Calculated properties

## gas-phase addition Rh(Me-amd)(CO)₂ + Cl₂ = Rh(Me-amd)Cl₂(CO)₂, Me-amd: N,N'-dimethylacetamidinate
ωB97M-V//ωB97X-D3(BJ) results
remark: this method missed its lab check on activation energies; spin-contaminated
enthalpy of the singlet transition state relative to the separated reactants at 298 K: 23.2 kJ mol⁻¹

## RhCl(PF₃)₂ + N₂O → RhOCl(PF₃)₂ + N₂ (O transfer, gas phase)
PW6B95-D3(BJ)//ωB97X-D3(BJ) results
remark: the same calculation in ωB97M-V missed its lab check on activation energies; spin-contaminated; a lower saddle may exist; a far lower saddle may exist
enthalpy of the singlet transition state relative to the separated reactants at 298 K: 143.5 kJ mol⁻¹

## the gas-phase silylation MoCl4 + Si2Cl6 → Mo(SiCl3)Cl3 + SiCl4
PBE0-D3(BJ)//ωB97X-D3(BJ) results
remark: not checked against measurements
activation enthalpy at 298 K relative to the separated reactants on the triplet surface: 165.2 kJ mol⁻¹

## the gas-phase silylation WOF4 + SiH2Cl2 → WO(SiHCl2)F3 + HF
ωB97M-V//ωB97X-D3(BJ) (ωB97X-V for some structures) results
remark: not checked against measurements
enthalpy of the singlet transition state relative to the separated reactants at 298 K: 206.5 kJ mol⁻¹